Compound & Symmetry & Case & Method & Electron effective mass m* [m_0] \\
\hline
Rb$_{2}$TiWN$_{4}$ & I$\bar{4}$, No. 82 & -1% biaxial strain in the (001) plane & LAK & 0.60 \\